Computed values

## antifluorite rubidium selenide, (001) biaxial strain, ε = -1.2%
GGA-PBE results
total energy per atom referenced to zero strain: 1.437 meV/atom
average in-plane stress (tensile positive): -0.342 GPa